First-principles data

crystal, system, method, remark, result
clean molybdenum (110) surface, "tricarbonyl(trimethylenemethane)ruthenium adsorbed on a full inhibitor layer of (dimethylamino)trimethylsilane (bound by SiMe3(NMe2) → SiC5H14N* + ½ H2; 2.0 per nm²), less one molecule per cell,, supercell area 1.54 nm², p_gas = 10 Pa", transition-state theory on optB88-vdW//r2SCAN+rVV10, not checked against measurements; the adsorbed molecule has taken so much charge that it has all but reacted; with estimated vibrations, "log10 of the equilibrium fractional coverage by the intact molecule, ignoring reactions (250 °C) 0.0"
bare TiN(100), "tricarbonyl(trimethylenemethane)ruthenium adsorbed on a full inhibitor layer of butanal (bound by butanal → C4H7O* + ½ H2; 5.6 per nm²), less one molecule per cell,, 1.78 nm² cell, gas at 10 Pa", transition-state theory on r2SCAN+rVV10, not checked against measurements; with estimated vibrations, "log10 of the equilibrium fractional coverage by the intact molecule, ignoring reactions (250 °C) -8.8"
clean copper (111) surface, "H2O adsorbed on a full inhibitor layer of pyrrole (bound by pyrrole → C4H4N* + ½ H2; 4.0 per nm²), supercell area 1.48 nm², p_gas = 10 Pa", transition-state theory on optB88-vdW//r2SCAN+rVV10, r2SCAN+rVV10 missed its lab check on layers' densities and losses; includes a rearrangement of the surface, "log10 of the equilibrium fractional coverage by the intact molecule, ignoring reactions (250 °C) -8.9"
amorphous SiO2 with 4.1 OH per nm², "tricarbonyl(trimethylenemethane)ruthenium adsorbed on a full inhibitor layer of CF3COOH (bound by CF3COOH + OH* → C2O2F3* + H2O; 3.4 per nm²), less one molecule per cell,, 1.45 nm² cell, gas at 10 Pa", transition-state theory on r2SCAN+rVV10, not checked against measurements; one patch of a glass that a learned potential made; the slab has a lower form; with estimated vibrations, "log10 of the equilibrium fractional coverage by the intact molecule, ignoring reactions (250 °C) -8.2"
a-Al₂O₃ with an OH site density of 7.2 sites/nm², "ethanol adsorbed, supercell area 1.11 nm², p_gas = 10 Pa", transition-state theory on ωB97M-V//r2SCAN+rVV10, not checked against measurements; one patch of a glass that a learned potential made; the slab has a lower form, "log10 of the equilibrium fractional coverage by the intact molecule, ignoring reactions (250 °C) -2.4"
clean tungsten (110) surface, "MoCl5 adsorbed on a full inhibitor layer of butylphosphonic acid (bound by BuPO3H2 → PC4H10O3* + ½ H2; 5.4 per nm²), less one molecule per cell,, supercell area 1.48 nm², p_gas = 10 Pa", transition-state theory on optB88-vdW//r2SCAN+rVV10, "not checked against measurements; the adsorbed precursor is ionized, so this holds only at about one per cell; the reference layer relaxed to a lower form; with estimated vibrations", "log10 of the equilibrium fractional coverage by the intact molecule, ignoring reactions (400 °C) 0.0"
"hydroxylated monoclinic ZrO2(-111), with 4.5 bridging OH per nm²", "HfCl4 adsorbed on a full inhibitor layer of butanal (bound by butanal + H* → C4H9O*; 3.0 per nm²), less one molecule per cell,, 1.33 nm² cell, gas at 10 Pa", transition-state theory on rev-vdW-DF2//r2SCAN+rVV10, not checked against measurements; with estimated vibrations, "log10 of the equilibrium fractional coverage by the intact molecule, ignoring reactions (250 °C) 0.0"
amorphous Si3N4 with 4.3 NH2 and 4.3 NH per nm², "hexamethyldisilazane adsorbed, 1.16 nm² cell, gas at 10 Pa", transition-state theory on optB88-vdW//r2SCAN+rVV10, not checked against measurements; one patch of a glass that a learned potential made; the slab has a lower form, "log10 of the equilibrium fractional coverage by the intact molecule, ignoring reactions (250 °C) -5.4"
a-InGaZnO₄ with an OH site density of 6.9 sites/nm², "butanethiol adsorbed, supercell area 1.16 nm², p_gas = 10 Pa", transition-state theory on optB88-vdW//r2SCAN+rVV10, not checked against measurements; one patch of a glass that a learned potential made; the slab has a lower form, "log10 of the equilibrium fractional coverage by the intact molecule, ignoring reactions (250 °C) -4.7"
a-HfO₂ with an OH site density of 6.7 sites/nm², "(cyclopentadienyl)tris(dimethylamido)hafnium adsorbed on a full inhibitor layer of butyl(dimethylamino)dimethylsilane (bound by SiMe2(nBu)(NMe2) + H* → SiC6H15* + C2H7N; 2.5 per nm²), less one molecule per cell,, supercell area 1.19 nm², p_gas = 10 Pa", transition-state theory on optB88-vdW//r2SCAN+rVV10, not checked against measurements; one patch of a glass that a learned potential made; with estimated vibrations, "log10 of the equilibrium fractional coverage by the intact molecule, ignoring reactions (250 °C) -4.2"
clean ruthenium (0001) surface, "1-hexene adsorbed, supercell area 1.01 nm², p_gas = 10 Pa", transition-state theory on r2SCAN+rVV10, -, "log10 of the equilibrium fractional coverage by the intact molecule, ignoring reactions (250 °C) 0.0"
clean platinum (111) surface, "(dimethylamino)trimethylsilane adsorbed, supercell area 1.07 nm², p_gas = 10 Pa", transition-state theory on optB88-vdW//r2SCAN+rVV10, not checked against measurements; its electronic state is in doubt, "log10 of the equilibrium fractional coverage by the intact molecule, ignoring reactions (250 °C) -2.3"
clean p(2×2)-reconstructed Si₀.₅Ge₀.₅(100) surface with asymmetric dimers, "SiHCl3 adsorbed, supercell area 1.22 nm², p_gas = 10 Pa", transition-state theory on r2SCAN+rVV10, not checked against measurements; one random arrangement of the alloy, "log10 of the equilibrium fractional coverage by the intact molecule, ignoring reactions (250 °C) -8.4"
"(0001) surface of wurtzite CoO bearing 5.7 bridging OH groups per square nanometre, representing cobalt native oxide", "bis(ethylcyclopentadienyl)ruthenium adsorbed, supercell area 1.40 nm², p_gas = 10 Pa", transition-state theory on optB88-vdW//r2SCAN+rVV10, not checked against measurements; this method nearly closes the oxide's gap, "log10 of the equilibrium fractional coverage by the intact molecule, ignoring reactions (250 °C) -3.6"
a-TiO₂ with an OH site density of 4.1 sites/nm², "bis(acetylacetonato)dioxomolybdenum adsorbed, supercell area 1.46 nm², p_gas = 10 Pa", transition-state theory on optB88-vdW//r2SCAN+rVV10, "not checked against measurements; a lower, reacted state exists; one patch of a glass that a learned potential made", "log10 of the equilibrium fractional coverage by the intact molecule, ignoring reactions (250 °C) -0.1"
Cu2O(100) with 5.6 bridging OH per nm² (a model of copper's native oxide), "tricarbonyl(1,3-cyclohexadiene)ruthenium adsorbed, 1.43 nm² cell, gas at 10 Pa", transition-state theory on optB88-vdW//r2SCAN+rVV10, not checked against measurements, "log10 of the equilibrium fractional coverage by the intact molecule, ignoring reactions (250 °C) -6.8"
"amorphous WO₃ with an OH density of 4.1 nm⁻², as a model of native W oxide", "dimethylbis(methylcyclopentadienyl)hafnium adsorbed, supercell area 1.46 nm², p_gas = 10 Pa", transition-state theory on optB88-vdW//r2SCAN+rVV10, not checked against measurements; one patch of a glass that a learned potential made, "log10 of the equilibrium fractional coverage by the intact molecule, ignoring reactions (250 °C) -3.4"